DFT results

| Compound | Case | Functional | Remark | Result |
|---|---|---|---|---|
| In-doped rocksalt ZnO with In on 4.17% of cation sites and charge-compensating cation vacancies on 2.08% | cell and ions relaxed to zero stress, single Zn45In2O48 SQS cell | LDA | not checked against measurements | unit-cell dimension a 4.228 Å |
| the gas-phase reaction Al(tBu)3 → Al(tBu)2 + tBu | - | CCSD(T)//PBE0-D3(BJ) | not checked against measurements | ΔH_diss(298 K) of the bond 281.2 kJ mol⁻¹ |